We ran r2SCAN+rVV10 on CdSb2S4 [C2/m] and found that its mean electron effective mass is 0.43 electron masses.
We ran r2SCAN+U on Ca2NiTiO6 [R-3] and found that its mean electron effective mass is 0.57 electron masses.
When LiSr3TaO6 [R-3c] is calculated with r²SCAN, the mean electron effective mass is 1.10 electron masses.
When CsK2CrF6 [P21/c] is calculated with r2SCAN+U, the mean electron effective mass is 21.00 electron masses.
When Y2GeO5 [P21/c] is calculated with r²SCAN, the mean electron effective mass is 0.51 electron masses.
When KBaBiO4 [I4mm] is calculated with r²SCAN, the mean electron effective mass is 0.73 electron masses.
When Ba2TeO5 [C2/c] is calculated with r²SCAN, the mean electron effective mass is 0.60 electron masses.
When SnS [Fddd] is calculated with r2SCAN+rVV10, the mean electron effective mass is 0.35 electron masses. Measurements on SnS (orthorhombic, Pnma) find an electron mass of 0.45 m_e (density-of-states).
We ran r2SCAN+U on FrNiInF6 [Imma] and found that its mean electron effective mass is 0.55 electron masses.
We ran r2SCAN+rVV10 on BaLaAgS3 [Cmcm] and found that its mean electron effective mass is 0.82 electron masses.
We ran r²SCAN on NaCuAsO4 [P21/c] and found that its mean electron effective mass is 19.00 electron masses.
We ran r2SCAN+U on BaCaCrF7 [P2/c] and found that its mean electron effective mass is 16.00 electron masses.
We ran r2SCAN+rVV10 on BaY2S4 [Pnma] and found that its mean electron effective mass is 0.54 electron masses.
When YAgOSe [P4/nmm] is calculated with r²SCAN, the mean electron effective mass is 0.28 electron masses.
We ran r²SCAN on Ba2Zn2B6O13 [P-1] and found that its mean electron effective mass is 0.61 electron masses.
When Gd3CoAlS7 [P63] is calculated with r²SCAN, the mean electron effective mass is 9.30 electron masses.
When Dy(NO3)3 [P21/c] is calculated with r2SCAN+rVV10, the mean electron effective mass is 3.90 electron masses.
We ran r²SCAN on BaSrBiSbO6 [P-1] and found that its mean electron effective mass is 0.42 electron masses.
When Sr3SbBr3 [Pm-3m] is calculated with r2SCAN+rVV10, the mean electron effective mass is 0.49 electron masses.
We ran r²SCAN on CsRbAu2 [Amm2] and found that its mean electron effective mass is 0.27 electron masses.
We ran r2SCAN+rVV10 on C4H10ClF2N [P21/c] and found that its mean electron effective mass is 1.10 electron masses.
When Ra2LaCu2TaO8 [P4/mmm] is calculated with r²SCAN, the mean electron effective mass is 0.95 electron masses.
We ran r²SCAN on β-FeP4 [C2/c] and found that its mean electron effective mass is 0.97 electron masses.
We ran r²SCAN on Y2ScN3 [Immm] and found that its mean electron effective mass is 0.24 electron masses.
When Rb2In3 [I4/mmm] is calculated with r²SCAN, the mean electron effective mass is 0.12 electron masses.
When Cs2CaSnCl6 [Fm-3m] is calculated with r2SCAN+rVV10, the mean electron effective mass is 0.74 electron masses.
We ran r2SCAN+rVV10 on ZnMnTeSe [R3m] and found that its mean electron effective mass is 1.30 electron masses.
We ran r2SCAN+rVV10 on cadmium selenide [P63mc] and found that its mean electron effective mass is 0.10 electron masses. In experiments on CdSe (phase not stated), the electron mass is 0.13 m_e (4 K).
We ran r2SCAN+U+rVV10 on K2CdFeCl6 [P-1] and found that its mean electron effective mass is 0.96 electron masses.
When Fr3HI2 [P-3m1] is calculated with r2SCAN+rVV10, the mean electron effective mass is 0.47 electron masses.
When ullmannite-type BiIrTe is calculated with r²SCAN, the mean electron effective mass is 0.30 electron masses.
We ran r2SCAN+rVV10 on C14H18O8 [P21] and found that its mean electron effective mass is 23.00 electron masses.